Al2Cu2SeTe3 (space group C2) / PET-MAD-S 1.6 (machine-learned potential) / K_0: 55 GPa